First-principles data

InGaAs2 in P4/mmm by RPA@r2SCAN -> E_mix (ref. InAs and GaAs, both Fm-3m) 46.62 meV/atom